Calculated properties

Q: What does r2SCAN on HSE06 geometries give for La-site Cu in hexagonal La$_{2}$O$_{3}$ (charge +1, spin 1/2, about C1 symmetry, nucleus: La with 7 O at 2.26 to 2.80 Å, 2.75 Å from the atom with the most spin) (remark: a lower, rearranged state exists; the isotropic part lacks core polarization)?
A: The isotropic part of the ¹³⁹La hyperfine tensor is -16.0 MHz and the b(¹³⁹La) (A∥ = a$_{iso}$ + 2b) is -1.65 MHz.

Task: estimate the r2SCAN on HSE06 geometries result for a complex of O-site C and Al-site La in alpha-Al$_{2}$O$_{3}$ (charge +1, spin 1/2, about C1 symmetry, nucleus: La with 9 O at 2.16 to 2.99 Å and 1 C at 2.38 Å, part of the defect, 2.38 Å from the atom with the most spin) (remark: this charge is never the stable one; the isotropic part lacks core polarization).
Answer: isotropic part of the ¹³⁹La hyperfine tensor -25.9 MHz and b(¹³⁹La) (A∥ = a$_{iso}$ + 2b) 16.5 MHz

Q: What does DD-PBE0 on HSE06 geometries give for a complex of Zr-site Al and Hf-site La in HfZrO$_{4}$ [No. 7] (polar orthorhombic phase, Hf and Zr in alternate (001) planes, charge -1, spin 1/2, about C1 symmetry, nucleus: La with 8 O at 2.32 to 2.77 Å, part of the defect, 2.49 Å from the atom with the most spin) (remark: this charge is never the stable one; the isotropic part lacks core polarization)?
A: The isotropic part of the ¹³⁹La hyperfine tensor is 42.2 MHz and the b(¹³⁹La) (A∥ = a$_{iso}$ + 2b) is 18.5 MHz.